Simulation summary

1. Hf2GeTe2 (P-3m1): r²SCAN+rVV10 calculated band gap 0.00 eV